Simulation summary

Q: What does LAK on r2SCAN geometries give for a Ga atom (neighbours O at 1.83, 1.84 and 1.90 Å; nearest metal Ga at 3.17 Å; 1.62 Å from the defect) with the most spin in its sphere at an O vacancy (charge +1; the missing O was bonded to 1 In and 2 Ga; nearest metals Ga at 1.6 Å, In at 2.1 Å, Ga at 2.8 Å, In at 3.4 Å and Ga at 3.5 Å) in amorphous indium-gallium oxide (1:1 In:Ga) (remark: not checked against measurements; a learned potential made the glass; the isotropic part lacks core polarization)?
A: The a_iso for ⁶⁹Ga is 1429 MHz, the ⁶⁹Ga principal HFCC (smallest in magnitude) is 1363 MHz, the ⁶⁹Ga hyperfine tensor eigenvalue of second-largest magnitude is 1368 MHz and the gallium-69 principal hyperfine parameter A of largest magnitude is 1557 MHz.

Q: What does r2SCAN meta-GGA give for a Zn atom (bonded to 4 O; 3.33 Å from the defect) at an O vacancy holding one H (charge +1; as H on metal; the missing O was bonded to 2 In and 2 Zn; nearest metals Zn at 2.0 Å, In at 2.1 Å, In at 2.4 Å, Zn at 2.5 Å and Zn at 3.5 Å) in In-Ga-Zn oxide (amorphous, 2:1:3 metal atomic ratio) (remark: such values missed their lab check; a learned potential made the glass)?
A: The zinc-67 quadrupolar coupling C_Q is 21.8 MHz and the η (EFG) is 0.23.

Q: What does HSE06 on r2SCAN geometries give for a Zn atom (bonded to 4 O and 1 H; to 4 O without the defect; 1.83 Å from the defect) at interstitial H (charge -1; as H on metal; nearest metals Zn at 1.6 Å, Zn at 1.8 Å, Ga at 2.5 Å, Zn at 3.1 Å and Zn at 3.3 Å) in In-Ga-Zn oxide (amorphous, 1:3:6 metal atomic ratio) (remark: such values missed their lab check; a learned potential made the glass; usually not the lowest form at this charge; the sign means little, as η is near 1)?
A: The zinc-67 quadrupolar coupling C_Q is -11.4 MHz.

Q: What does r2SCAN meta-GGA give for Ni on a Si site at the Σ5 (310)[001] symmetric tilt grain boundary of CaF2-type CoSi2 (most compressed Si substitutional site, solute coverage 1/0.89 nm⁻²) (remark: not checked against measurements)?
A: The solute binding energy relative to a substitutional site in bulk CoSi2, negative if bound is 0.05 eV.

Task: estimate the r2SCAN meta-GGA result for an O atom (bonded to 3 Ga; 3.39 Å from the defect) at an O vacancy (charge +2; the missing O was bonded to 4 Ga; nearest metals Ga at 2.1 Å, Ga at 2.1 Å, Ga at 2.3 Å, Ga at 2.4 Å and Ga at 3.1 Å) in amorphous Ga2O3 (remark: such values missed their lab check; a learned potential made the glass).
Answer: C_Q(¹⁷O) 4.87 MHz and η (EFG) 0.52

Task: estimate the r2SCAN meta-GGA result for the recoil ejection of WF from the surface of initially clean W(110) surface with F at a coverage of 7.1 × 10¹⁴ cm⁻² (outward normal recoil on the WF moiety as a whole, bridging ligands shared with neighbours included, surface coordination 10 W-W/1 W-F/1 F-W, W 1.55 Å down from the highest atom, 0.85 nm² surface cell, 0 K).
Answer: pre-kick average length of its W-W surface bonds 2.92 Å, W–F internuclear separation for the bond holding it to the surface before the recoil is applied 2.35 Å, F–W internuclear separation for the bond holding it to the surface before the recoil is applied 2.09 Å, intragroup W-F bond length before the kick 2.14 Å, Q_Bader(group) before recoil -0.32 e and Bader effective charge of the struck tungsten atom before momentum transfer 0.36 e

Task: estimate the r2SCAN meta-GGA result for a Ga atom (bonded to 5 O at 1.82 to 2.19 Å) in In-Ga-Zn oxide (amorphous, 5:1:3 metal atomic ratio) (non-defective cell, melt-quench realization 6) (remark: such values missed their lab check; a learned potential made the glass).
Answer: ⁷¹Ga C_Q 10.6 MHz and η (EFG) 0.75

Task: estimate the r2SCAN meta-GGA result for the 14 O atoms (those within 4 Å of the defect) at an O vacancy (charge +2; the missing O was bonded to 2 Ga and 2 Zn; nearest metals Ga at 2.1 Å, Ga at 2.3 Å, Zn at 2.4 Å, Zn at 2.7 Å and Ga at 3.6 Å) in amorphous gallium-zinc oxide (2:1 Ga:Zn) (remark: not checked against measurements; a learned potential made the glass; without the cell's charged background, about 0.2 eV higher per unit of positive charge).
Answer: average initial-state O 1s BE shift vs. the same atoms in the defect-free cell 0.32 eV

Q: What does HSE06 on r2SCAN+rVV10 geometries give for perovskite (CaTiO3)_8 containing 4 Ca-site Sr and 4 Ti-site Hf (single quasirandom atomic arrangement, relaxed to σij = 0) (remark: not checked against measurements; the perovskite cell's tilts and polarity may come from its cation order)?
A: The ΔE vs. 0.5 CaTiO3 (perovskite) + 0.5 SrHfO3 (perovskite) is 115.4 meV per formula unit.

Task: estimate the rev-vdW-DF2 result for CH3OH on the dmpd-covered Ru(0001) surface (1.3 dmpd nm⁻²) (1.59 nm² cell, dmpd: 2,4-dimethylpentadienyl).
Answer: minimum adsorbate–surface O–Ru distance 2.32 Å, C-H bond length of the adsorbed species 1.10 Å, C-O bond length of the adsorbed species 1.45 Å and O-H bond length of the adsorbed species 0.99 Å

Q: What does PBE0-D3(BJ)//ωB97X-D3(BJ) (ωB97X-V for some structures) give for the gas-phase ligand exchange WOF4 + SiH3N(CH3)2 → WO(N(CH3)2)F3 + SiH3F (remark: not checked against measurements)?
A: The enthalpy of activation at 298 K (singlet pathway, from separated reactants) is -20.2 kJ mol⁻¹.

Q: What does rev-vdW-DF2 give for Co(CO)2 adsorbed on Al/Co-terminated CoAl(110) precovered with 6.6 CO per nm² (0.91 nm² cell) (remark: the program warned about an electronic state; the layer rearranges into a higher form than its reference, and a lower one may exist)?
A: The nearest-neighbour distance from adsorbate Co to surface Co is 2.31 Å, the minimum adsorbate–surface Co–Al distance is 2.54 Å, the minimum adsorbate–surface C–Co distance is 1.88 Å, the minimum adsorbate–surface C–Al distance is 2.35 Å, the minimum adsorbate–surface O–Al distance is 2.01 Å and the Co-C bond length of the adsorbed species is 1.75 Å.

Q: What does TASK give for C_O-H complex near the a-Al2O3/a-InGaZnO4 interface (2.8 Å into the a-InGaZnO4 from interface 1) (remark: one site in one model; shallow levels aren't counted; the passivant doesn't stay bonded at the defect; includes a wider rearrangement of the stack; its depth differs with its charge)?
A: The q(EF = E_VBM), a-InGaZnO4 is 7 e and the most stable charge state when EF lies at the CBM of a-InGaZnO4 is 3 e.

Task: estimate the HSE06 hybrid DFT result for an As dangling bond (backed by two Ga) with added SH near the interface of Al2O3 on As-terminated GaAs(001) (in the GaAs, 0.7 Å away from interface 1 with Al2O3, top (001) face, arsenic termination) (remark: one site in one model).
Answer: integrated spin density in charge state +1 1 Bohr magnetons and peak single-atom spin from Hirshfeld population analysis, on As, in the +1 charge state 0.34 Bohr magnetons

Q: What does LAK on r2SCAN geometries give for an O atom (bonded to 2 Ga and 1 Zn; to 1 Ga and 2 Zn without the defect; 3.74 Å from the defect) at interstitial H (charge -1; as a hydroxyl; nearest metals Zn at 2.4 Å, Ga at 2.5 Å, Ga at 2.6 Å, Zn at 2.7 Å and Ga at 3.0 Å) in amorphous gallium-zinc oxide (1:1 Ga:Zn) (remark: such values missed their lab check; a learned potential made the glass; metals trap two of the electrons; includes a lasting rearrangement of the glass)?
A: The C_Q(¹⁷O) is 2.99 MHz.

Task: estimate the HSE06 on r2SCAN geometries result for an O atom (bonded to 4 Zn at 1.94 to 2.05 Å) in amorphous In-Zn oxide (In:Zn = 1:3) (defect-free, quenched sample 5) (remark: such values missed their lab check; a learned potential made the glass; the sign means little, as η is near 1).
Answer: C_Q(¹⁷O) -2.39 MHz

Task: estimate the ωB97M-V//ωB97X-D3(BJ) result for gaseous Pt(CO)3(SMe2) (name: tricarbonyl(dimethyl sulfide)platinum) (remark: not checked against measurements).
Answer: vertical ionisation energy (VIE) 7.99 eV, adiabatic ionization energy (AIE) 7.33 eV, EA (adiabatic, anion made up of loosely associated fragments) 0.94 eV and anion vertical detachment energy (anion consists of loosely bound fragments) 1.47 eV

Task: estimate the DFT (PBEsol) result for polar orthorhombic ZrO2 (space group 29) with cation-site Ga at 6.25% and compensating O vacancies on 1.56% of the O sublattice ((111) epitaxial film, -1% biaxial strain, alloy modeled by one Zr30Ga2O63 SQS, polarization reversal of 32 formula units along the lowest path found without constraints) (remark: not checked against measurements; the polar phase is strongly distorted).
Answer: transition-state energy for polarization switching, relative to the initial polar state 18.0 meV per formula unit

Task: estimate the HSE06 hybrid DFT result for a substitutional Sn dopant next to a substitutional Se dopant in diamond cubic Si [Fd-3m] (ground-state structure at each charge state q).
Answer: lowest principal value of the force dipole tensor at defect charge q = +1, Fermi level at the top of the valence band (positive when it dilates the crystal) 7.7 eV, elastic dipole P_mid (intermediate eigenvalue, positive for outward expansion of the crystal), charge +1, EF = VBM 11.0 eV and largest elastic dipole eigenvalue at charge +1, Fermi energy at the valence-band maximum (positive if the lattice expands) 11.0 eV

Task: estimate the LAK on r2SCAN geometries result for an O atom (bonded to 2 Ga and 1 Zn; 2.85 Å from the defect) at interstitial H (charge -1; as a hydroxyl; nearest metals Ga at 2.3 Å, Ga at 2.4 Å, Ga at 2.6 Å, Ga at 2.7 Å and Zn at 3.1 Å) in amorphous gallium-zinc oxide (5:1 Ga:Zn) (remark: such values missed their lab check; a learned potential made the glass; metals trap two of the electrons).
Answer: C_Q(¹⁷O) 5.26 MHz

Q: What does PBEsol ΔSCF on r2SCAN+rVV10 geometries give for a surface Zr atom (bonded to 6 O, and to Cl of the adsorbate; 1.6 Å below the adsorbate-free surface's top heavy atom; one of 2 alike) beside intact adsorbed Cl2 on hydroxylated monoclinic ZrO2(-111), with 4.5 bridging OH per nm² (coverage 0.75 per nm²) (remark: its lab check passed, but had no case like this; at best metastable, as a reacted form is lower; a bond of the surface opens; less sure for a transition metal in a compound)?
A: The EB(Zr 3d5/2) − EB(substrate Zr 3d5/2) is -0.21 eV.

Q: What does DD-PBE0 on HSE06 geometries give for Re replacing Si in quartz (SiO2) [P3221] (charge 0, spin 1/2, about C2 symmetry, nucleus: Si with 4 O at 1.61 to 1.62 Å, 3.11 Å from the atom with the most spin, mean of 2 alike)?
A: The spin-up minus spin-down electron count in the atom's Voronoi cell is 0.005 electrons.

Task: estimate the r2SCAN ΔSCF result for an In atom (neighbours O at 2.10, 2.19, 2.21 and 2.24 Å; H at 1.74 Å; nearest metal In at 3.33 Å; 1.74 Å from the defect) at an O vacancy holding two H (charge 0; as two H on metals; the missing O was bonded to 1 In and 2 Ga; nearest metals Ga at 2.0 Å, Ga at 2.2 Å, In at 2.7 Å, In at 3.4 Å and In at 3.6 Å) in amorphous In-Ga-Zn oxide (In:Ga:Zn = 3:1:1) (remark: not checked against measurements; a learned potential made the glass).
Answer: core-electron binding energy shift ΔCEBE of In 3d from the In mean in the defect-free film -0.47 eV

Task: estimate the DFT-LDA result for anatase TiO2 co-doped with 2 Mg and 4 Sb on Ti sites per 12 formula units (lowest-energy config. found, stress = 0, SG P-1, ideal anatase axes, a ≤ b) (remark: not checked against measurements).
Answer: cell length a 3.817 Å, b-axis lattice constant 3.827 Å, c-axis length 9.683 Å, V/Z 35.37 Å³ and maximum absolute deviation of the lattice angles α, β, γ from 90° 0.2 deg